Crystal; Theory; Remark; Binding energy (at its deepest site, against the free atom, positive if bound) [eV]; Energy relative to the free atom (at the transition state for passing through) [eV]; Energy relative to an adatom on the pristine sheet (at its deepest site) [eV]; Energy relative to an adatom on the pristine sheet (at the transition state for passing through) [eV]
single Mg atom on free-standing graphene with a six-atom vacancy (one ring removed) whose 6 edge atoms are each terminated by one H; RPBE on r²SCAN+rVV10 geometries; the same calculation in r2SCAN+rVV10 missed its lab check; -0.05; 2.35; 0.00; 2.29